Computed values

| Formula | System | Functional | Remark | Change in adsorbate binding energy from the clean surface (positive = weakened, negative = strengthened) [eV] |
|---|---|---|---|---|
| H₂ adsorbed on Mo(321) with an Br precoverage of 7.2 nm⁻² | A = 1.11 nm² | rev-vdW-DF2 | this method missed its lab check on clean surfaces; it may split as it lands | 0.23 |
| AlCl₃ on Al/Sc-terminated Al₃Sc(111) with preadsorbed acac (2.5 nm⁻²) | 2.03 nm² cell, acac: acetylacetonate | optB88-vdW//rev-vdW-DF2 | the same calculation in rev-vdW-DF2 missed its lab check on clean surfaces; the layer rearranges into a higher form than its reference, and a lower one may exist; the clean surface's cell may differ in width | -0.21 |
| RhCl(PF3)2 adsorbed on Rh(111) precovered with 5.1 O per nm² | 1.57 nm² cell | optB88-vdW//rev-vdW-DF2 | the same calculation in rev-vdW-DF2 missed its lab check on clean surfaces; it may split as it lands | 0.62 |
| SiHCl3 adsorbed on Co/Si-terminated CoSi(100) precovered with 1.9 (Cp) per nm² | 1.56 nm² cell | optB88-vdW//rev-vdW-DF2 | the same calculation in rev-vdW-DF2 missed its lab check on clean surfaces; a pose with a barely broken bond is lower; an adsorbed state may be short-lived; it may split as it lands; the clean surface's cell may differ in width; it binds differently on the clean surface | 0.40 |
| adsorbed CH₃OH on Ru(10-15) (cyclopentadienyl precoverage 1.8 nm⁻²) | A = 1.69 nm² | rev-vdW-DF2 | this method missed its lab check on clean surfaces; the clean surface's cell may differ in width | 0.20 |
| MoO2Cl2 adsorbed on Si-terminated Mo3Si(110) precovered with 17.7 Si per nm² | 1.35 nm² cell | rev-vdW-DF2 | this method missed its lab check on clean surfaces; the surface itself rearranges; the layer rearranges into a higher form than its reference, and a lower one may exist; an adsorbed state may be short-lived; it may split as it lands; the search may have missed a lower arrangement of the layer | 0.52 |
| NbI₅* on Si-terminated NbSi₂(10-12) precovered by CH₃* at 6.5 nm⁻² | A = 1.53 nm² | optB88-vdW//rev-vdW-DF2 | the same calculation in rev-vdW-DF2 missed its lab check on clean surfaces; the surface itself rearranges; includes a transfer of charge that depends on the cell, and is probably overstated; an adsorbed state may be short-lived; it may split as it lands; may include a further rebuilding of the surface; it binds differently on the clean surface | 1.91 |
| Si₂H₆ on Ni/Si-terminated NiSi(111) + 1.9 dmap/nm² precoverage | 1.54 nm² cell, dmap: 1-dimethylamino-2-propoxide | optB88-vdW//rev-vdW-DF2 | the same calculation in rev-vdW-DF2 missed its lab check on clean surfaces; an adsorbed state may be short-lived; the layer has a lower arrangement that the search missed; the clean surface's cell may differ in width | -0.09 |